Calculated properties

H2ZnO2, sheet, +1% biaxial strain in its plane by PBE+D3 → lowest zone-center optical phonon frequency (negative if imaginary) 206.6 cm^-1
HfW2ZrN2 [P4mm] by SevenNet-0 (machine-learned potential) (remark: doubtful: it relaxed to a cell whose proportions differ from the given one's by over 8%) → lowest zone-center optical phonon frequency (negative if imaginary) 57.65 cm^-1
Ca2TiMnO6 [P4/mmm] by PET-OMat-S (machine-learned potential) → lowest zone-center optical phonon frequency (negative if imaginary) -181.4 cm^-1
GeZrTa2O8 [P-4m2] by MACE-MPA-0 (machine-learned potential) → lowest zone-center optical phonon frequency (negative if imaginary) -105.6 cm^-1
HfMoN2 [P-3m1] by LDA → lowest zone-center optical phonon frequency (negative if imaginary) 159.8 cm^-1
WPI, free-standing 2D crystal, isotropic in-plane strain of -1.5% by r2SCAN → lowest zone-center optical phonon frequency (negative if imaginary) 86.85 cm^-1
ZnSnPbCl6 [P312], at the lattice parameters of CdSnPbCl6 by PBEsol → lowest zone-center optical phonon frequency (negative if imaginary) -81.43 cm^-1
chalcopyrite CGSe [I-42d], (001) in-plane biaxial strain of +1.5% by r2SCAN+D4 → lowest zone-center optical phonon frequency (negative if imaginary) 64.04 cm^-1
CoPtPdNi [P4mm] by PET-OMat-S (machine-learned potential) → lowest zone-center optical phonon frequency (negative if imaginary) 92.43 cm^-1
half-Heusler TaFeSb by PBE → lowest zone-center optical phonon frequency (negative if imaginary) 175.7 cm^-1, relative permittivity εr (electronic contribution, averaged over directions) 21.43, static refractive index n(0) averaged over directions 4.630, birefringence n∥ − n⊥ relative to the optic axis 0.000
Na3OCl [Pm-3m], +1% biaxial strain in the (111) plane by PBEsol → lowest zone-center optical phonon frequency (negative if imaginary) 67.48 cm^-1, relative permittivity εr (electronic contribution, averaged over directions) 2.935, static refractive index n(0) averaged over directions 1.713, birefringence n∥ − n⊥ relative to the optic axis -0.001
InAlO3 [P63/mmc], +1% biaxial strain in the (10-10) plane by PBE → lowest zone-center optical phonon frequency (negative if imaginary) 88.41 cm^-1